Calculated properties

According to PBE+D3(BJ), the neutral point defect Seᵢ in 2H-tungsten(IV) selenide (P6₃/mmc) (24-atom cell) has a largest host-atom relaxation distance of 1.700 Å.